formula; symmetry; theory; result
Al4C4Ce; I4/m; r2SCAN meta-GGA; "m*_DOS (electrons) 6.8 mₑ; effective density of states in the conduction band at 300 K 4.4e+20 per cm³; CB1–CB2 separation 0.10 eV; hole effective mass 1.4 mₑ; density of states effective mass of holes 5.3 mₑ; effective valence band density of states (300 K) 3.1e+20 per cm³"
Ba3NpO9U2; C2/m; r²SCAN+U; "m*_DOS (electrons) 8.9 mₑ; effective density of states in the conduction band at 300 K 6.7e+20 per cm³; CB1–CB2 separation within the CBM spin channel 0.05 eV; hole effective mass 4.7 mₑ; density of states effective mass of holes 4.2 mₑ; effective valence band density of states (300 K) 2.2e+20 per cm³"
PSeBr; P21/c; r²SCAN+rVV10; "m*_DOS (electrons) 1.2 mₑ; effective density of states in the conduction band at 300 K 3.2e+19 per cm³; CB1–CB2 separation 0.10 eV; hole effective mass 1.8 mₑ; density of states effective mass of holes 2.6 mₑ; effective valence band density of states (300 K) 1e+20 per cm³"
F4MgO4V3; Pm; r²SCAN+U; "m*_DOS (electrons) 7.2 mₑ; effective density of states in the conduction band at 300 K 4.8e+20 per cm³; CB1–CB2 separation within the CBM spin channel 0.15 eV; separation between E_c↑ and E_c↓ 1.04 eV; hole effective mass 11 mₑ; density of states effective mass of holes 7.8 mₑ"
MoNbO6V; C2/c; r²SCAN+U; "m*_DOS (electrons) 0.88 mₑ; effective density of states in the conduction band at 300 K 2.1e+19 per cm³; CB1–CB2 separation within the CBM spin channel 0.51 eV; separation between E_c↑ and E_c↓ 1.05 eV; hole effective mass 3.0 mₑ; density of states effective mass of holes 3.3 mₑ"
AcO6PuRh; P312; r2SCAN meta-GGA; "m*_DOS (electrons) 11 mₑ; effective density of states in the conduction band at 300 K 9.5e+20 per cm³; CB1–CB2 separation within the CBM spin channel 0.01 eV; separation between E_c↑ and E_c↓ 0.72 eV; hole effective mass 4.9 mₑ; density of states effective mass of holes 5.0 mₑ"
BaSn2O3; Pnn2; r2SCAN meta-GGA; "m*_DOS (electrons) 0.60 mₑ; effective density of states in the conduction band at 300 K 1.2e+19 per cm³; CB1–CB2 separation 0.40 eV; hole effective mass 0.79 mₑ; density of states effective mass of holes 1.1 mₑ; effective valence band density of states (300 K) 3e+19 per cm³"
FeLaO4Sr; I4mm; r²SCAN+U; "m*_DOS (electrons) 11 mₑ; effective density of states in the conduction band at 300 K 9e+20 per cm³; CB1–CB2 separation within the CBM spin channel 0.00 eV; hole effective mass 0.89 mₑ; density of states effective mass of holes 3.5 mₑ; effective valence band density of states (300 K) 1.6e+20 per cm³"
InLaMnTe3; Pnma; r²SCAN+rVV10; "m*_DOS (electrons) 3.4 mₑ; effective density of states in the conduction band at 300 K 1.6e+20 per cm³; CB1–CB2 separation within the CBM spin channel 0.00 eV; hole effective mass 1.7 mₑ; density of states effective mass of holes 2.1 mₑ; effective valence band density of states (300 K) 7.6e+19 per cm³"
O8RhRuSr2; P1; r2SCAN meta-GGA; "m*_DOS (electrons) 5.3 mₑ; effective density of states in the conduction band at 300 K 3.1e+20 per cm³; CB1–CB2 separation within the CBM spin channel 0.16 eV; hole effective mass 24 mₑ; density of states effective mass of holes 24 mₑ; effective valence band density of states (300 K) 2.9e+21 per cm³"
Cl6CoLi2Mn; R3; r²SCAN+U; "m*_DOS (electrons) 14 mₑ; effective density of states in the conduction band at 300 K 1.3e+21 per cm³; CB1–CB2 separation within the CBM spin channel 0.48 eV; separation between E_c↑ and E_c↓ 1.58 eV; hole effective mass 9.0 mₑ; density of states effective mass of holes 12 mₑ"
Br8Ce2Sn; C2/m; r²SCAN+rVV10; "m*_DOS (electrons) 34 mₑ; effective density of states in the conduction band at 300 K 5e+21 per cm³; CB1–CB2 separation within the CBM spin channel 0.00 eV; density of states effective mass of holes 23 mₑ; effective valence band density of states (300 K) 2.8e+21 per cm³; spacing between the uppermost valence band and the next one of like spin 0.00 eV"
Mn2O14Sb3Y3; R-3m; r²SCAN+U; "m*_DOS (electrons) 0.26 mₑ; effective density of states in the conduction band at 300 K 3.4e+18 per cm³; CB1–CB2 separation within the CBM spin channel 2.02 eV; separation between E_c↑ and E_c↓ 0.11 eV; hole effective mass 11 mₑ; density of states effective mass of holes 13 mₑ"
C12H9Br2O4P; Pc; r²SCAN+rVV10; "m*_DOS (electrons) 9.2 mₑ; effective density of states in the conduction band at 300 K 7e+20 per cm³; CB1–CB2 separation 0.00 eV; hole effective mass 5.3 mₑ; density of states effective mass of holes 5.7 mₑ; effective valence band density of states (300 K) 3.4e+20 per cm³"
Cs3O9Pu2Sr; Cm; r2SCAN meta-GGA; "m*_DOS (electrons) 5.9 mₑ; effective density of states in the conduction band at 300 K 3.6e+20 per cm³; CB1–CB2 separation within the CBM spin channel 0.04 eV; hole effective mass 33 mₑ; density of states effective mass of holes 16 mₑ; effective valence band density of states (300 K) 1.6e+21 per cm³"
C18H16Cl2; P-1; r²SCAN+rVV10; "m*_DOS (electrons) 4.8 mₑ; effective density of states in the conduction band at 300 K 2.6e+20 per cm³; CB1–CB2 separation 0.84 eV; hole effective mass 9.8 mₑ; density of states effective mass of holes 9.0 mₑ; effective valence band density of states (300 K) 6.8e+20 per cm³"